When cubic Cs₂PoCl₆ (space group Fm-3m) is calculated with DFT (r2SCAN), the computed bandgap is 3.63 eV.
When Si2CGe (space group Fmm2) is calculated with DFT-PBEsol, the atomic volume is 16.3 Å^3/atom.
We ran optPBE-vdW on monoclinic Zr₃Nb₃C₄ (space group C2) and found that its N(E) within ~0.2 eV of EF is 0.651 states/eV per atom.
When NaCl-type CdS (+2% equibiaxial strain in (001)) is calculated with hybrid DFT (HSE06), the computed bandgap is 0.77 eV. Measurements on unstrained CdS (wurtzite, zincblende) find a band gap of 2.42 eV (300 K, direct).
When Mg2ZrTi3O10 (space group Cm) is calculated with SevenNet-0+D3(BJ) (machine-learned potential), the polycrystalline transverse sound velocity is 3.941 km/s and the θD from elastic constants is 574.4 K.
We ran DFT (LDA) on orthorhombic BeCdSSe (space group Pmm2) (remark: without LO-TO splitting) and found that its highest phonon wavenumber at q = 0 (without LO–TO splitting) is 524 1/cm.
We ran DFT (r2SCAN) on monoclinic CaTlSbBr₂Cl₄ (space group C2) (+3% strain along the [001] axis, no transverse cell relaxation) and found that its computed minimum vertical band gap is 3.425 eV.
When tetragonal HfCuSi₂ (space group P4/nmm) (+2.4% equibiaxial strain in (001)) is calculated with DFT-PBEsol, the N(E) within ~0.2 eV of EF is 0.414 states/eV per atom, the E(ε) − E(0) is 12.72 meV atom⁻¹ and the average in-plane stress (tensile positive) is 5.601 GPa.
When hexagonal TiSe (space group P-6m2) (lattice fixed to that of TiS) is calculated with CHGNet 0.3.0 (machine-learned potential), the frequency of the lowest Γ-point optical mode (negative values denote imaginary frequencies) is 317.5 1/cm.
We ran DFT-PBEsol on rhombohedral Zr₂Pt₂PbSi (space group R3m) and found that its atomic volume is 20.3 Å^3/atom.
When orthorhombic ordered Sc₀.₅In₀.₅N (space group Pmn2₁) is calculated with PET-MAD-S 1.6 (machine-learned potential), the heat of formation is -0.99 eV atom⁻¹.
We ran MACE-MPA-0 (machine-learned potential) on orthorhombic ordered Mg₀.₂₅Hg₀.₇₅O (space group Pmmm) (remark: doubtful: it relaxed to a cell whose proportions differ from the given one's by over 8%) and found that its frequency of the lowest Γ-point optical mode (negative values denote imaginary frequencies) is -112.5 1/cm.
We ran MS-B86bl on NaSr2AcSe4 (space group P2/m) and found that its atomic volume is 31.4 Å^3/atom.
We ran SevenNet-l3i5 (machine-learned potential) on V2Ir3Mg (space group P4/mmm) and found that its stiffness matrix element C44 is 106.6 GPa, its Poisson's ratio (Hill) is 0.331, its polycrystalline longitudinal elastic wave velocity vl is 4.827 km/s, its polycrystalline transverse sound velocity is 2.425 km/s and its θD from elastic constants is 331.1 K.
We ran B1WC on monoclinic ordered Na₀.₅Li₀.₅HS (space group C2) and found that its computed minimum vertical band gap is 4.438 eV.
When Pb2CdSSe2 (space group Imm2) is calculated with DFT (r2SCAN), the heat of formation is -0.66 eV atom⁻¹.
When rhombohedral BaPtF (space group R-3m) is calculated with DFT-PBEsol, the bulk modulus B0 is 79 GPa.
We ran MACE-MPA-0 (machine-learned potential) on tetragonal Sc₃ZnAl₂ (space group P4/mmm) (+3% equibiaxial strain in (110)) and found that its atomic volume is 20.1 Å^3/atom.
When triclinic ordered Cu₂SnSTe₁.₅Se₀.₅ (space group P1) is calculated with DFT (LDA) (remark: doubtful: it includes the strain energy of another functional's geometry), the mixing enthalpy with respect to Cmc21 Cu₂SnSSe₂ and Cmc21 Cu₂SnSTe₂ is 4.718 meV atom⁻¹.
We ran HSE06+D3(BJ) on trigonal NbTiMoS₆ (space group P3m1) and found that its heat of formation is -1.24 eV atom⁻¹.
When tetragonal InSn (space group P4/mmm) (pressurized to 2 GPa) is calculated with DFT-PBEsol, the N(E) within ~0.2 eV of EF is 0.489 states/eV per atom and the mean carrier speed at the Fermi energy is 11.93 10⁵ m/s.
When orthorhombic SrMgGe (space group Pnma) is calculated with hybrid DFT (HSE06), the heat of formation is -0.59 eV atom⁻¹.
We ran DFT-PBEsol on hexagonal TaTiGe (space group P-62m) and found that its atomic volume is 16.0 Å^3/atom.
We ran DFT (r2SCAN) on monoclinic CsTaOBr₂Cl₂ (space group C2) and found that its static dielectric constant κ is 7.1.